Computed values

Formula  Case  Theory  Remark  Result
reaction MoH2(EtCp)2* → MoH2(cyclo[C(CH2CH2)CHCHCHCH])(EtCp)* + H* on Mo(110) precovered with 1.7 (EtCp) per nm²  1.75 nm² cell  harmonic transition-state theory on optB88-vdW//rev-vdW-DF2  the same calculation in rev-vdW-DF2 missed its lab check on clean surfaces' barriers; an adsorbate's ring lies on the surface, and has nearly left its metal; may be too fast, as any rise to the separated fragments isn't counted  log10 of the forward rate constant in s⁻¹ (200 °C) -0.8; log10 of the forward rate constant in s⁻¹ (300 °C) 1.4; log10 of the forward rate constant in s⁻¹ (400 °C) 3.0
the reaction BH3* + F* → BH2* + HF* on Rh(111) precovered with 11.9 F per nm²  1.01 nm² cell  harmonic transition-state theory on RPBE//rev-vdW-DF2  only an estimate, as no saddle converged  log10 of the forward rate constant in s⁻¹ (200 °C, per site at unit coverages) 10.2; log10 of the forward rate constant in s⁻¹ (300 °C, per site at unit coverages) 10.7; log10 of the forward rate constant in s⁻¹ (400 °C, per site at unit coverages) 11.1